hybrid DFT (HSE06) run on GeSb2Se2Te2 (R-3m) finished: lowest optical phonon frequency at Γ (imaginary shown as negative) = -29.80 cm⁻¹
BEEF-vdW run on BaCuSn3 (I4mm), +0.5% biaxial strain in the (100) plane finished: DOS within ~0.2 eV of E_F = 0.305 states/eV per atom, E_strain = 0.174 meV/atom, half-trace of the in-plane stress tensor (compression negative) = 0.263 GPa
DFT-PBEsol run on rocksalt magnesium selenide (Fm-3m), shear strain of +3.6% between the [110] and [001] directions finished: E_strain = 3.530 meV/atom, shear stress σ_s = 1.554 GPa
hybrid DFT (HSE06) run on Ga4AlInN4SbP (Cm) finished: calculated band gap = 0.00 eV